Computed values

rev-vdW-DF2 run on the reaction SiClOH* → OH* + SiCl* on Mo/Si-terminated tetragonal MoSi2(110) (remark: this method missed its lab check) finished: Ea from the adsorbed reactant = 0.85 eV
ωB97M-V//ωB97X-D3(BJ) run on gaseous GaH2(NiPr2), name: (diisopropylamido)dihydridogallium finished: cation relaxation energy (E_relaxed − E_neutral geometry) = -0.48 eV
ωB97M-V//ωB97X-D3(BJ) run on gaseous HfClBr3, name: tribromochlorohafnium finished: Br 4p contribution to the orbital from which the electron is removed in vertical ionisation = 100 %, root-mean-square radius of the orbital emptied on vertical ionisation = 2.6 Å
HSE06 run on alpha-Al2O3, Pb on the Al site (PbAl) (remark: spin-orbit coupling matters here, and is left out; a charge may not be stable; the host's gap may be too narrow; this method missed its lab check) finished: (+/0) defect level above the top of the valence band = 4.13 eV, (+/0) defect level below the bottom of the conduction band = 3.98 eV, (0/−) defect level above the top of the valence band = 4.29 eV, (0/−) defect level below the bottom of the conduction band = 3.82 eV
r2SCAN on r2SCAN+rVV10 geometries run on α-cristobalite SiO2(101) surface with 4.9 single silanol groups per nm², C atom (in a molecule with no bond to the surface; bonded to 2 H, O and C) of intact adsorbed BuOH, adsorbed at a surface density of 0.61 × 10¹⁴ per cm² finished: net Bader charge of the carbon atom in the ground state = 0.52 e, Bader atomic charge q(C) in the core-hole final state, hole charge counted = -0.56 e, screening electrons gained by the adsorbate with the core hole (Bader count, which overstates charge transfer) = 0.07
LAK on r2SCAN geometries run on glassy InGaZnO4, O atom (bonded to 1 In, 1 Ga and 1 Zn; 2.69 Å from the defect) at interstitial H (charge -1; as a hydroxyl; nearest metals Zn at 2.4 Å, Zn at 2.5 Å, Ga at 2.5 Å, Ga at 2.5 Å and In at 2.8 Å) (remark: such values missed their lab check; a learned potential made the glass; metals trap two of the electrons, and in HSE06 such forms are almost never as stable as charge +1) finished: ¹⁷O quadrupolar coupling constant C_Q = 5.10 MHz
HSE06 on r2SCAN geometries run on amorphous In-Ga-Zn oxide (In:Ga:Zn = 1:3:6), Zn atom (neighbours O at 1.82, 1.91 and 1.94 Å; nearest metal Zn at 2.87 Å; 2.49 Å from the defect) at interstitial H (charge +1; as a hydroxyl; nearest metals Zn at 2.4 Å, Zn at 2.5 Å, Zn at 2.5 Å, Zn at 2.6 Å and Ga at 2.8 Å) (remark: such values missed their lab check; a learned potential made the glass) finished: C_Q (e²qQ/h) of ⁶⁷Zn = 55.6 MHz, quadrupolar asymmetry parameter ηQ = 0.45
scalar-relativistic r2SCAN run on zirconium–cesium neutral-atom pair in isolation, lowest unrestricted SCF solution located finished: ⟨S²⟩(R = 0.8 Å) = 0.76, ⟨S²⟩(R = 0.9 Å) = 3.76, ⟨S²⟩(R = 1 Å) = 3.76, ⟨S²⟩(R = 1.1 Å) = 3.76, ⟨S²⟩(R = 1.2 Å) = 0.77, ⟨S²⟩(R = 1.3 Å) = 8.76